Calculated properties

We ran r2SCAN on the (11-20) CoPt surface (R-3m, no. 166) (d_slab = 5.3 Å) and found that its magnetic moment is 1.20 μB/atom.
When the (110) surface of Fe2PtNi (Pmmm) (4.3 Å film) is calculated with PBE, the magnetic moment is 1.85 μB/atom.
When a (10-10)-oriented film of CrSb (ca. 10 Å thick, outermost antimony exchanged for phosphorus) is calculated with PBEsol, the magnetic moment is 1.50 μB/atom.
When a two-dimensional crystal of HfVS4 (C2/m, no. 12) (2 monolayers) is calculated with r2SCAN, the magnetic moment is 0.17 μB/atom.
We ran revPBE on FeO (P4_2/mmc, no. 131) (remark: not the ground state) and found that its magnetic moment is 0.99 μB/atom.
When a (0001)-oriented film of CrSn2 (ca. 7 Å thick, outermost chromium exchanged for tungsten) is calculated with PBEsol, the magnetic moment is 0.48 μB/atom.
We ran rVV10 on VMoO5 (P4/n, no. 85) and found that its magnetic moment is 0.14 μB/atom.
We ran PBE on the (110) surface of CuNi (P4/mmm) (3.5 Å film) and found that its magnetic moment is 0.33 μB/atom.
We ran PBEsol on a (110)-oriented film of Fe3Al (ca. 8 Å thick, outermost iron exchanged for lithium) and found that its magnetic moment is 0.75 μB/atom.
When B27 FeB is calculated with LDA, the magnetic moment is 0.61 μB/atom. Experimentally, it has a saturation moment per atom of 0.56 μB (extrapolated to 0 K).
We ran r2SCAN+rVV10 on the (11-20) Tl2VCS surface (P-6m2, no. 187) (d_slab = 6.8 Å) (remark: doubtful) and found that its magnetic moment is 0.20 μB/atom.
When a sheet of SbVSe4 (P2/m) (2 layers) is calculated with PBE+D3(BJ), the magnetic moment is 0.06 μB/atom.
We ran PBEsol on the (110) Fe2PtCo surface (Pmmm, no. 47) (d_slab = 4.2 Å) and found that its magnetic moment is 2.06 μB/atom.
When the (001) B20 MnSi surface (d_slab = 6.7 Å) is calculated with BLYP, the magnetic moment is 0.84 μB/atom.
We ran PBEsol on a (110)-oriented film of NiFe (t_film ≈ 9 Å, surface ∥ parent {100}_cubic, outermost Fe → Ru) and found that its magnetic moment is 1.32 μB/atom.
We ran PBEsol on Fe2Co3PtNi2 (Fmm2) and found that its magnetic moment is 1.44 μB/atom.
We ran r2SCAN+rVV10 on a two-dimensional crystal of Ca2FeO3Cl (P4/nmm, no. 129) (layer count 1) and found that its magnetic moment is 0.67 μB/atom.
We ran LDA on VF4 (P2_1/c, no. 14) and found that its magnetic moment is 0.20 μB/atom.
When Fe6SnGe2Si3 (P3m1, no. 156) is calculated with r2SCAN, the magnetic moment is 0.89 μB/atom.
We ran PBEsol on the (111) L12 Fe3Pt surface (d_slab = 4.2 Å) and found that its magnetic moment is 2.22 μB/atom.
We ran LDA on the (010) Co3B surface (Pnma, no. 62) (d_slab = 9.8 Å) and found that its magnetic moment is 0.83 μB/atom.
We ran PBEsol on a two-dimensional crystal of CdI2-type FeI2 (3 monolayers) and found that its magnetic moment is 1.33 μB/atom.
When the (110) B2 CoTi surface (Pm-3m, no. 221) (d_slab = 8.4 Å) is calculated with PBE, the magnetic moment is 0.10 μB/atom.
We ran LDA on the (100) MnGaSn surface (P4/nmm, no. 129) (d_slab = 6.1 Å) and found that its magnetic moment is 0.83 μB/atom.